r²SCAN+U predicts that NiTi3Sb2(PO4)6 (space group R3) has a calculated minimum direct band gap of 0.94 eV and a calculated electronic band gap Eg with SOC included of 0.91 eV.
HSE gives ditellurium iodide (space group Pnma) a calculated minimum direct band gap of 0.83 eV, a calculated electronic band gap Eg with SOC included of 0.65 eV and a calculated smallest direct gap including spin–orbit coupling (SOC) of 0.65 eV. In experiments on Te2I (phase not stated), the band gap is 0.69 eV (single crystal, thermal gap from conductivity, electrical conductivity vs temperature).
HSE predicts that KY(CN2)2 (space group Pbcn) has a calculated minimum direct band gap of 5.15 eV and a calculated electronic band gap Eg with SOC included of 5.11 eV.
HSE gives CsCuCrF6 (space group Imma) a calculated minimum direct band gap of 4.06 eV.
HSE predicts that NpOF (space group Pmmn) has a calculated minimum direct band gap of 2.74 eV.
HSE gives K4ThSe4 (space group C2/m) a calculated minimum direct band gap of 2.71 eV, a calculated electronic band gap Eg with SOC included of 2.66 eV and a calculated smallest direct gap including spin–orbit coupling (SOC) of 2.66 eV.
GW (G0W0@r²SCAN) gives barium diselenide (space group C2/c) a calculated minimum direct band gap of 2.27 eV, a quasiparticle weight at the valence band maximum of 0.76, a QP weight at the CBM of 0.77, a calculated electronic band gap Eg with SOC included of 2.16 eV and a calculated smallest direct gap including spin–orbit coupling (SOC) of 2.23 eV.
HSE predicts that CoTa3(PO4)6 (space group P1) has a calculated minimum direct band gap of 3.34 eV and a calculated electronic band gap Eg with SOC included of 3.32 eV.